PBE0-D3(BJ)//ωB97X-D3(BJ) run on gas-phase dissociation Ni(MeCp)(allyl) → Ni(MeCp) + allyl (remark: not checked against measurements) finished: bond dissociation energy at 0 K = 2.97 eV
CCSD(T)//ωB97X-D3(BJ) run on gas-phase SF2Cl fragmenting into SFCl and atomic fluorine (remark: not checked against measurements) finished: bond dissociation energy at 0 K = 2.00 eV
ωB97M-V//ωB97X-D3(BJ) run on gas-phase dissociation Ir(EtCp)(C2H4)2 → Ir(C2H4)2 + EtCp (remark: not checked against measurements) finished: bond dissociation energy at 0 K = 3.79 eV
ωB97M-V//ωB97X-D3(BJ) run on gas-phase dissociation SiMe(SH) → SiMe + SH (remark: not checked against measurements) finished: bond dissociation energy at 0 K = 3.85 eV